{"compound": "oxygen vacancy with incorporated hydrogen near the interface between amorphous HfO2 and the amorphous Al2O3 beneath it", "system": "at a depth of 1.9 Å in amorphous HfO2 from interface 1", "method": "DFT-r2SCAN", "remark": "one site in one model; the defect moves or rebonds away from this site; a lower structure may be missing; the passivant doesn't stay bonded at the defect; a nearby site is lower; a lower state of another sort isn't counted; includes a wider rearrangement of the stack; its depth differs with its charge; not checked against measurements", "binding energy (positive if bound) relative to a free H atom (charge +2 before and after) [eV]": -0.81}
{"compound": "MgO", "space_group": "Fm-3m", "system": "interstitial H, net spin 1 μB at charge 0 and 0 μB at charge -1", "method": "DFT-r2SCAN", "remark": "one charge is never the lowest (negative U); such energies were too low in their lab check", "vertical emission energy if radiative (electron capture at charge 0) [eV]": 0.26, "vertical photoionization energy (electron release from charge -1) [eV]": 3.90, "vertical emission energy if radiative (hole capture at charge -1) [eV]": 1.79, "vertical photoionization energy (hole release from charge 0) [eV]": 5.43}
{"compound": "Pt(MeCp)Me3 adsorbed on chlorinated rutile TiO2(110), with 2.6 terminal Cl and 2.6 bridging Cl per nm²", "system": "not dissociated, surface concentration 0.87E14 cm-2", "method": "RPBE-D3//r2SCAN+rVV10", "remark": "not checked against measurements; depends on the slab's thickness", "adsorption energy (negative if bound) [eV]": -0.91}
{"compound": "Si(100)-(2×1), with one F on each dimer atom", "system": "N atom (in C2H8NSi; bonded to 2 C and Si) of reacted SiH3(NMe2) (split into C2H8FNSi (with F from the slab, with no bond to the surface) and H (on Si)), coverage 0.85 per nm²", "method": "r2SCAN+rVV10", "remark": "other products may be lower", "bond length N-C [Å]": 1.45, "bond length N-Si [Å]": 1.69, "height above the adsorbate-free surface's top heavy atom [Å]": 2.1}
{"compound": "the reaction HCHO* → HCO* + H* on Mo(110) precovered with 10.7 O per nm²", "system": "1.12 nm² cell", "method": "rev-vdW-DF2", "remark": "this method missed its lab check on clean surfaces' barriers; the layer has a lower arrangement that the search missed", "activation barrier from the adsorbed reactant [eV]": 0.85, "energy of the transition state less that on the clean surface, both relative to the gas [eV]": 0.82}
{"compound": "otherwise bare Ge(001)-(2×1)", "system": "reaction F* + H* → HF(g) (recombinative desorption) at facing atoms of two dimer rows (Ge-F and Sn-H), 2.56 nm² supercell", "method": "RPBE//r2SCAN+rVV10", "remark": "r2SCAN+rVV10 missed its lab check on barriers", "activation barrier [eV]": 1.24, "reverse barrier (from the adsorbed products) [eV]": 0.93}
{"compound": "β-Ga2O3", "space_group": "C2/m", "system": "Au on Ga's site, on the Ga site with 6 O neighbours at a mean 2.00 Å, net spin 0 μB at charge +2 and 1 μB at charge +1", "method": "HISS", "mass-weighted displacement ΔQ between the charge states (+2/+1) [amu^½ Å]": 2.21, "largest displacement of an atom between the charge states (+2/+1) [Å]": 0.24}
{"compound": "HfSiO4", "space_group": "I41/amd", "system": "Al on Si's site next to P on Si's site, charge +1, spin 1/2, about Cs symmetry, nucleus: O with 1 Al at 1.81 Å and 2 Hf at 2.20 to 2.33 Å, with the most spin", "method": "r2SCAN on HSE06 geometries", "quadrupole coupling eQVzz/h of ¹⁷O [MHz]": -11.3, "net spin on the atom (in its Voronoi cell) [electrons]": 0.684}